DFT (r2SCAN) predicts that H diffusing interstitially in hexagonal TaB₂ (P6/mmm, #191) (H adjacent to 2 B at the highest saddle for diffusion parallel to the (001) plane) (remark: the real crystal is probably full of vacancies, unlike this ideal one) has a nearest H–B separation of 1.34 Å, a distance between the H atom and the closest B site of the perfect lattice of 1.23 Å and a site-to-site distance d for the H jump of 1.15 Å.